DFT results

fifth intermediate in the aqueous oxidation of the In-P bond of In(OH)2(H2O)-PH2 (a cluster model of InP) by H2O2, 2 further explicit waters, etchant at 1 mol/L, multistep oxidation; at this point: with the bond whole and a new group other than water on the metal after the oxidant has split | ωB97M-V/SMD//B3LYP-D4 | Wiberg bond index of the In–P bond to the leaving group: 0.69 | partial charge on the central In from IAO population analysis: 1.37 e | charge of the departing P atom in the intrinsic atomic orbital basis: 0.86 e
third transition state in the aqueous oxidation of the In-P bond of In(OH)2(H2O)-PH2 (a cluster model of InP) by HO2⁻, 3 further explicit waters, etchant at 1 mol/L, multistep oxidation; at this point: In-P breaks and H transfer | ωB97M-V/SMD//B3LYP-D4 | Wiberg bond index of the In–P bond to the leaving group: 0.41 | partial charge on the central In from IAO population analysis: 1.41 e | charge of the departing P atom in the intrinsic atomic orbital basis: 0.69 e